DFT-r2SCAN predicts that monazite-type CrO4Sr (at 300 K) has a lattice thermal conductivity within one 100 nm grain (a) of 1.4 W/(m K), a lattice thermal conductivity within one 100 nm grain (b) of 1.3 W/(m K) and a lattice thermal conductivity within one 100 nm grain (c) of 1.4 W/(m K).